Calculated properties

DFT (PBEsol) predicts that a Mg₃Bi₂(0001) slab (space group R3̄c) (14.3 Å film) has an electron affinity of 4.66 eV.

sX-LDA predicts that a RbKMgH₄(1 0 0) slab (space group I4mm) (6.1 Å film) has an electron affinity of 1.23 eV.

DFT (PBEsol) gives a Mg₂Cd₃STe₄(112̄0) slab (space group R3m) (4.5 Å film) an electron affinity of 3.29 eV.

BLYP gives a La₂CoAlO₆(112̄0) slab (space group R3̄) (8.0 Å film) an electron affinity of 4.34 eV.